DFT results

Formula & System & Functional & Remark & Result \\
\hline
amorphous SiO2 with 4.1 OH per nm² & reaction O-H* + Ta(NMe2)5 → O-Ta(NMe2)4* + HNMe2 (Ta(NMe2)5 = pentakis(dimethylamido)tantalum) at a full inhibitor layer of (dimethylamino)trimethylsilane (bound by SiMe3(NMe2) + H* → SiC3H9* + C2H7N; 2.8 per nm²), less one molecule per cell,, 1.45 nm² cell & optB88-vdW//r2SCAN+rVV10 & not checked against measurements; one patch of a glass that a learned potential made; the slab has a lower form & saddle-point energy relative to the isolated reactants -0.44 eV; activation barrier from the adsorbed state 0.56 eV; transition-state energy difference between the inhibited and uninhibited surfaces (inhibited − uninhibited, each at its best site) 1.02 eV; reaction energy from the separated reactants to the adsorbed products -1.06 eV; reaction energy between isolated reactants and isolated products -0.66 eV \\
amorphous HfO2 with 6.7 OH per 100 Å² of surface & reaction O-H* + HfCp2Cl2 → O-Hf(C5H5)2Cl* + HCl (HfCp2Cl2 = dichlorobis(cyclopentadienyl)hafnium) at a full inhibitor layer of (dimethylamino)trimethylsilane (bound by SiMe3(NMe2) + H* → SiC3H9* + C2H7N; 2.5 per nm²), less one molecule per cell,, 1.19 nm² cell & HSE06-D3(BJ)//r2SCAN+rVV10 & not checked against measurements; from a constrained structure, not a true saddle; one patch of a glass that a learned potential made & saddle-point energy relative to the isolated reactants 0.23 eV; activation barrier from the adsorbed state 1.57 eV; transition-state energy difference between the inhibited and uninhibited surfaces (inhibited − uninhibited, each at its best site) 1.03 eV \\